Cd5S3Se2 in Immm, neutral Se vacancy, 30-atom cell, from the pure elements
functional: r2SCAN
defect formation enthalpy ΔH_f: 2.56 eV

Mg2SSe in Pmmn, (100) facet, 3.8 Å film
functional: TPSS
computed minimum direct energy gap: 2.275 eV

VCr4Al in F-43m, neutral vanadium-on-chromium antisite, 24-atom cell, from the pure elements
functional: r2SCAN
defect formation enthalpy ΔH_f: -0.21 eV

Y4Se3O2 in C2/m, S substituting for Se (6-fold site), 1 in 9
functional: PET-OMat-S (machine-learned potential)
substitution energy E_sub: -0.56 eV

Sr3GeSe4 in Pmn21, neutral O interstitial, 32-atom cell
functional: HISS
computed maximum gap around the Fermi energy: 2.602 eV
computed HOMO-LUMO energy gap ΔE_HL: 2.602 eV

MgY4Ga3 in P4/mmm, zinc on the magnesium site, 1 in 4
functional: PBEsol
near-Fermi-level density of states (DOS, window half-width ≈ 0.4 eV): 0.549 states/eV per atom

Li2AuSn2 in I41/amd, (001) facet, 19.6 Å film
functional: HSE06
remark: doubtful: it includes the strain energy of another functional's geometry
surface energy γ: 1.04 J/m²

β-WP2
functional: PBEsol
near-Fermi-level density of states (DOS, window half-width ≈ 0.4 eV): 0.182 states/eV per atom